Simulation summary

| Compound | Symmetry | Case | Theory | Remark | Result |
|---|---|---|---|---|---|
| P in place of one Rh atom in the top plane of the Rh(100) surface | - | - | rev-vdW-DF2 | this method missed its lab check on pure metals | formation energy of substitutional P at the Rh site relative to PH3(g) − 3/2 H2(g) and Rh(s) -1.88 eV; energy of segregation from the corresponding site 3.7 Å deep to this site (negative if favorable) -1.51 eV |
| bare CoSi2(111), ending in a Si-Co-Si trilayer | - | I atom (bonded to H, and to Co of the surface) of intact adsorbed HI, coverage 0.91 per nm² | PBEsol ΔSCF on r²SCAN+rVV10 geometries | its lab check passed, but had no case like this; at best metastable, as a reacted form is lower | I 3d5/2 core-electron binding energy (CEBE) from E_F on a scale anchored to one measured line 620.77 eV |
| GaN(10-10) surface without adsorbates | - | reaction AlCl3(g) → AlCl2* + Cl* (dissociative adsorption; AlCl2 goes to the Ga atom and Cl to the N atom) at two bonded surface atoms (bare Ga and bare N), surface cell area 1.32 nm² | HSE06-D3(BJ)//r²SCAN+rVV10 | not checked against measurements | adsorption energy before reaction, E(adsorbed) − E(separated) -3.70 eV; reaction energy relative to the separated reactants 0.43 eV; reaction energy relative to the separated reactants, product at the best site found -3.86 eV |
| amorphous In-Ga-Zn oxide (In:Ga:Zn = 1:1:4) | - | Zn atom (bonded to 4 O; to 5 O without the defect; 3.92 Å from the defect) at interstitial H (charge +1; as a hydroxyl; nearest metals Zn at 2.5 Å, Zn at 2.5 Å, In at 2.6 Å, Zn at 2.7 Å and In at 2.7 Å) | HSE06 on r²SCAN geometries | such values missed their lab check; a learned potential made the glass; includes a lasting rearrangement of the glass | ⁶⁷Zn quadrupolar coupling constant C_Q 25.8 MHz |
| bare (0001) face of cobalt | - | MoO2Cl2 adsorbed, 0.84 nm² surface unit cell | r²SCAN+rVV10 | - | d(Mo_ads–Co_surf), shortest 2.36 Å; d(O_ads–Co_surf), shortest 1.97 Å; d(Cl_ads–Co_surf), shortest 2.37 Å; largest relative Mo–Cl bond length change (elongation) in the adsorbed molecule 18 %; net QTAIM (Bader) charge of the adsorbed species -1.24 e |
| wurtzite AlN with Mg on 8.33% of the cation sites and Si on 8.33% of the cation sites | - | (0001) film at +2% biaxial strain, one quasi-random Al40Mg4Si4N48 cell | DFT-r2SCAN | not checked against measurements | longitudinal acoustic velocity along c (open circuit) 10.46 km/s |
| [Ce(SO4)2(OH)(H2O)3]− in water | - | distorted dodecahedral, singlet, ligand bound by 4 sulfuryl O; ligand, in any protonation state: sulfate | ωB97M-V/SMD//B3LYP-D4 with no outer waters | - | q_IAO(Ce) 1.28 e; mean q_IAO per SO4 ligand -1.31 e; IAO group charge averaged over the water ligands 0.19 e; hydroxo ligand charge q(OH) from IAO population analysis -0.23 e; IAO partial charge of the most positively charged hydrogen atom 0.434 e |
| Al/Ni-terminated (110) face of NiAl with one sulfur atom substituted at a top-layer aluminum site | - | S moves off-site on relaxation | rev-vdW-DF2 | this method missed its lab check on pure metals | E_sub (S from H2S(g) − H2(g), Al to Al(s)) 0.54 eV; energy of segregation from the corresponding site 4.2 Å deep to this site (negative if favorable) -1.72 eV |
| intermediate in the gas-phase ligand-exchange reaction MoOCl4 + AlH(CH3)2 → MoH(O)Cl3 + Al(CH3)2Cl | - | singlet, with both the reactant and the product bonds | PW6B95-D3(BJ)//ωB97X-D3(BJ) (ωB97X-V for some structures) | not checked against measurements | H_rel (298 K, separated reactants as zero) -111.5 kJ mol⁻¹ |
| orthorhombic hafnium monosilicide | Pnma | stoichiometric composition | r²SCAN + transition-state theory with r²SCAN vibrations | this method missed its lab check on diffusion in compounds; a lower path may exist | E_a(Si, ∥ c, 300 °C) for net transport, non-tracer 5.85 eV; log₁₀ of the c-axis Si diffusivity for net mass transport (not the tracer diffusivity) in cm²/s at 100 °C -78.9; log₁₀ of the c-axis Si diffusivity for net mass transport (not the tracer diffusivity) in cm²/s at 300 °C -51.4; log₁₀ of the c-axis Si diffusivity for net mass transport (not the tracer diffusivity) in cm²/s at 400 °C -43.7; c-axis diffusion prefactor D_0 for net mass transport of Si (non-tracer) 1 cm²/s; activation volume of the non-tracer, net-transport diffusivity of Si in the [001] direction 1.49 atomic volumes |
| amorphous In-Ga mixed oxide with a molar In-to-Ga ratio of 1:1 | - | O atom (bonded to 1 In and 2 Ga; to 2 In and 2 Ga without the defect; 1.91 Å from the defect) at an O vacancy (charge +2; the missing O was bonded to 1 In and 2 Ga; nearest metals Ga at 2.3 Å, Ga at 2.3 Å, Ga at 2.6 Å, Ga at 2.8 Å and In at 3.1 Å) | HSE06 on r²SCAN geometries | such values missed their lab check; a learned potential made the glass | NQCC C_Q for ¹⁷O 5.10 MHz |
| single Cu adatom on α-cristobalite SiO2(101) with 4.9 Si-H per nm² | - | no chemical reaction with the support | r²SCAN+rVV10 | this method missed its lab check | atomic binding energy to the surface, referenced to the atom in vacuum (positive if bound) 0.35 eV |